rVV10 gives a (1 0 0) slab of TiSi (titanium monosilicide) (Cmmm) (slab thickness = 3.6 Å) (remark: doubtful: it includes the strain energy of another functional's geometry) a specific surface energy of 1.68 J m-2.
SevenNet-0 (machine-learned potential) gives the neutral V$_{\mathrm{C}}$ defect in cubic diamond (carbon) (relative to the pure elements, supercell of 54 atoms) a defect formation enthalpy ΔH$_{f}$ of 5.39 eV. In the lab, C (graphite, P63/mmc) shows a vacancy formation energy of 7 eV (experimental estimate).
rev-vdW-DF2 gives FeB-type titanium monoboride(0 0 1) (slab thickness = 6.7 Å) an electronic DOS in a window of about ±0.2 eV centered on the Fermi energy of 0.785 states/eV per atom.
PET-OMat-S (machine-learned potential) gives MnNiTe$_{2}$ (R$\bar{3}$m) a lowest zone-center optical phonon frequency (negative if imaginary) of 72.46 cm-1.
PET-OMat-S (machine-learned potential) predicts that ZnGePAs (R3m) has a C44 of 29.90 GPa.
WC predicts that the (001) surface of W2MoSi6 (Fmmm) (20.4 Å film) (remark: doubtful: it includes the strain energy of another functional's geometry) has a specific surface energy of 2.49 J m-2.
HSE06@PBE gives ordered Cs$_{0.5}$Rb$_{0.5}$H(11$\bar{2}$0) (R$\bar{3}$m) (slab thickness = 6.6 Å) an IP of 3.64 eV.
PBE gives the As$_{\mathrm{Se}}$ defect (site 4 of 4) in Cd$_{7}$HgSe$_{6}$Te$_{2}$ (Amm2) (1-in-12 replacement) a calculated energy of the lowest unoccupied state relative to the highest occupied state of 0.000 eV.